First-principles data

compound; symmetry; case; method; mean outward relaxation of the nearest neighbours around the defect [Å]; max. displacement of host atoms [Å]
Ti2TaNbC4; R-3m; neutral Ta vacancy, 32-atom cell; r2SCAN meta-GGA; 0.064; 0.075